crystal  case  functional  remark  result
In-Ga-O in the amorphous phase (In:Ga at. ratio 3:1)  O atom (of a hydroxyl; neighbours In at 2.25 Å (which has 5 O), In at 2.28 Å (6 O), In at 2.36 Å (7 O); H at 1.013 Å; 1.01 Å from the defect) at interstitial H (charge -1; as a hydroxyl; nearest metals In at 2.5 Å, In at 2.5 Å, In at 2.6 Å, In at 2.8 Å and In at 3.2 Å)  r2SCAN meta-GGA  not checked against measurements; a learned potential made the glass; metals trap two of the electrons, and in HSE06 such forms are almost never as stable as charge +1; includes a lasting rearrangement of the glass; without the cell's charged background, about 0.2 eV higher per unit of positive charge; with the core hole its sign may differ  O 1s XPS binding energy shift (initial-state approximation) referenced to the mean of all O sites in the defect-free film 0.05 eV; initial-state oxygen 1s core-electron binding energy minus that of the same atom without the defect 0.51 eV
amorphous In-Zn oxide (In:Zn = 2:1)  O atom (bonded to 2 In and 2 Zn; 3.33 Å from the defect) at interstitial H (charge +1; as a hydroxyl; nearest metals Zn at 2.4 Å, In at 2.6 Å, In at 2.8 Å, In at 2.8 Å and In at 3.4 Å)  r2SCAN meta-GGA  not checked against measurements; a learned potential made the glass; includes a lasting rearrangement of the glass; without the cell's charged background, about 0.2 eV higher per unit of positive charge; with the core hole its sign may differ  O 1s XPS binding energy shift (initial-state approximation) referenced to the mean of all O sites in the defect-free film -0.44 eV; initial-state oxygen 1s core-electron binding energy minus that of the same atom without the defect -0.20 eV
Ga-Zn-O in the amorphous phase (Ga:Zn at. ratio 2:1)  O atom (bonded to 2 Ga and 1 Zn; 2.77 Å from the defect) at an O vacancy holding one H (charge +1; as H on metal; the missing O was bonded to 3 Ga; nearest metals Ga at 1.8 Å, Ga at 1.9 Å, Ga at 2.9 Å, Ga at 3.5 Å and Zn at 3.5 Å)  r2SCAN meta-GGA  not checked against measurements; a learned potential made the glass; without the cell's charged background, about 0.2 eV higher per unit of positive charge; with the core hole its sign may differ  O 1s XPS binding energy shift (initial-state approximation) referenced to the mean of all O sites in the defect-free film -0.11 eV; initial-state oxygen 1s core-electron binding energy minus that of the same atom without the defect 0.17 eV
amorphous In-Ga-Zn-O (In:Ga:Zn = 2:1:3)  O atom (bonded to 1 In, 1 Ga and 1 Zn; 3.61 Å from the defect) at an O vacancy with two H 3.6 and 3.9 Å away (charge +2; as one H on metal and a hydroxyl; the missing O was bonded to 1 In and 3 Zn; the metals nearest to the vacant site are Zn at 1.7 Å, Zn at 2.2 Å, Zn at 2.2 Å, In at 2.5 Å and Zn at 3.0 Å)  r2SCAN meta-GGA  not checked against measurements; a learned potential made the glass; without the cell's charged background, about 0.2 eV higher per unit of positive charge; with the core hole its sign may differ  O 1s XPS binding energy shift (initial-state approximation) referenced to the mean of all O sites in the defect-free film 0.33 eV; initial-state oxygen 1s core-electron binding energy minus that of the same atom without the defect 0.02 eV
amorphous In-Ga-Zn-O (In:Ga:Zn = 3:2:1)  O atom (bonded to 1 In, 1 Ga and 1 Zn; 3.02 Å from the defect) at interstitial H (charge +1; as a hydroxyl; nearest metals Ga at 2.4 Å, Ga at 2.6 Å, Ga at 2.6 Å, In at 2.6 Å and In at 2.9 Å)  r2SCAN meta-GGA  not checked against measurements; a learned potential made the glass; without the cell's charged background, about 0.2 eV higher per unit of positive charge; with the core hole its sign may differ  O 1s XPS binding energy shift (initial-state approximation) referenced to the mean of all O sites in the defect-free film -0.03 eV; initial-state oxygen 1s core-electron binding energy minus that of the same atom without the defect 0.15 eV
Ga2O3 (amorphous)  O atom (bonded to 3 Ga; 3.99 Å from the defect) at interstitial H (charge -1; as H on metal; nearest metals Ga at 1.5 Å, Ga at 2.5 Å, Ga at 2.8 Å, Ga at 3.2 Å and Ga at 3.4 Å)  r2SCAN meta-GGA  not checked against measurements; a learned potential made the glass; usually not the lowest form at this charge; without the cell's charged background, about 0.2 eV higher per unit of positive charge; with the core hole its sign may differ  O 1s XPS binding energy shift (initial-state approximation) referenced to the mean of all O sites in the defect-free film -0.56 eV; initial-state oxygen 1s core-electron binding energy minus that of the same atom without the defect -0.67 eV
In-Zn-O in the amorphous phase (In:Zn at. ratio 5:1)  O atom (bonded to 3 In; 1.91 Å from the defect) at interstitial H (charge +1; as a hydroxyl; nearest metals In at 2.4 Å, In at 2.6 Å, Zn at 2.8 Å, In at 2.8 Å and In at 2.8 Å)  r2SCAN meta-GGA  not checked against measurements; a learned potential made the glass; without the cell's charged background, about 0.2 eV higher per unit of positive charge; with the core hole its sign may differ  O 1s XPS binding energy shift (initial-state approximation) referenced to the mean of all O sites in the defect-free film -0.18 eV; initial-state oxygen 1s core-electron binding energy minus that of the same atom without the defect 0.19 eV
amorphous Ga-Zn oxide (Ga:Zn = 1:2)  O atom (bonded to 1 Ga and 3 Zn; 2.24 Å from the defect) at interstitial H (charge -1; as a hydroxyl; nearest metals Zn at 2.2 Å, Zn at 2.4 Å, Zn at 2.4 Å, Zn at 2.4 Å and Zn at 2.7 Å)  r2SCAN meta-GGA  not checked against measurements; a learned potential made the glass; metals trap two of the electrons, and in HSE06 such forms are almost never as stable as charge +1; includes a lasting rearrangement of the glass; without the cell's charged background, about 0.2 eV higher per unit of positive charge; with the core hole its sign may differ  O 1s XPS binding energy shift (initial-state approximation) referenced to the mean of all O sites in the defect-free film 0.62 eV; initial-state oxygen 1s core-electron binding energy minus that of the same atom without the defect 0.23 eV
amorphous In-Ga-Zn-O (In:Ga:Zn = 1:4:1)  O atom (bonded to 1 In and 2 Ga; 3.44 Å from the defect) at an O vacancy (charge +2; the missing O was bonded to 2 Ga and 1 Zn; nearest metals Ga at 2.0 Å, Ga at 2.3 Å, Ga at 2.6 Å, Zn at 2.7 Å and In at 3.4 Å)  r2SCAN meta-GGA  not checked against measurements; a learned potential made the glass; includes a lasting rearrangement of the glass; without the cell's charged background, about 0.2 eV higher per unit of positive charge; with the core hole its sign may differ  O 1s XPS binding energy shift (initial-state approximation) referenced to the mean of all O sites in the defect-free film 0.08 eV; initial-state oxygen 1s core-electron binding energy minus that of the same atom without the defect 0.05 eV
amorphous In-Ga-Zn-O (In:Ga:Zn = 5:1:3)  O atom (bonded to 2 In and 2 Zn; 3.72 Å from the defect) at an O vacancy (charge +2; the missing O was bonded to 2 In and 2 Zn; nearest metals Zn at 1.8 Å, Zn at 2.0 Å, In at 2.4 Å, In at 2.4 Å and Ga at 3.1 Å)  r2SCAN meta-GGA  not checked against measurements; a learned potential made the glass; includes a lasting rearrangement of the glass; without the cell's charged background, about 0.2 eV higher per unit of positive charge; with the core hole its sign may differ  O 1s XPS binding energy shift (initial-state approximation) referenced to the mean of all O sites in the defect-free film 0.05 eV; initial-state oxygen 1s core-electron binding energy minus that of the same atom without the defect -0.17 eV
amorphous In-Ga-Zn-O (In:Ga:Zn = 2:1:2)  O atom (neighbours Ga at 1.84 Å (which has 4 O), Ga at 1.85 Å (4 O), Zn at 1.98 Å (4 O)), defect-free, melt-quenched sample 7  r2SCAN meta-GGA  not checked against measurements; a learned potential made the glass  O 1s XPS binding energy shift (initial-state approximation) referenced to the mean of all O sites in the defect-free film 0.44 eV
amorphous In-Ga-Zn-O (In:Ga:Zn = 2:1:1)  O atom (bonded to 2 In and 2 Ga; 3.11 Å from the defect) at an O vacancy (charge +2; the missing O was bonded to 2 In, 1 Ga and 1 Zn; nearest metals In at 2.1 Å, Ga at 2.4 Å, In at 2.7 Å, Zn at 2.7 Å and In at 3.5 Å)  r2SCAN meta-GGA  not checked against measurements; a learned potential made the glass; without the cell's charged background, about 0.2 eV higher per unit of positive charge; with the core hole its sign may differ  O 1s XPS binding energy shift (initial-state approximation) referenced to the mean of all O sites in the defect-free film 0.40 eV; initial-state oxygen 1s core-electron binding energy minus that of the same atom without the defect 0.08 eV